First-principles data

RPA@r2SCAN run on YAuSi (space group P-6m2, no. 187) (remark: doubtful: it includes the strain energy of another functional's geometry) finished: ΔE_f = -0.81 eV per atom
DFT-LDA run on AuAlI4 (space group I-4, no. 82) finished: ΔE_f = -0.75 eV per atom